Simulation summary

DFT-PBEsol gives NbS (space group P-6m2) (uniaxial strain ε = +0.75% along [1-100]) a theoretical band gap of 0.00 eV.
DFT-PBEsol gives In2Al5As4Bi3 (space group R3m) (at the lattice parameters of In2Al5As4Sb3) a theoretical band gap of 0.00 eV.